Calculated properties

With DFT-HSE06, we obtain for Rh on a lattice site (RhGe) in germanium-I (remark: a further charge may be stable; this method missed its lab check) a lowest stable net charge of -1 e. With CCSD(T)//ωB97X-D3(BJ), we obtain for the Ru(CO)2(N2)⁻ + CO⁺ ion-pair channel of gas-phase Ru(CO)3(N2) under electron impact (remark: not checked against measurements; some of this molecule's thresholds have a large triples correction) an Eth (thermochemical, 0 K) of 14.13 eV.